crystal; symmetry; system; method; cell volume per atom [Å³ per atom]
HfTi3O8; Cmmm; +1.5% uniaxial strain along [010]; PBEsol; 11.0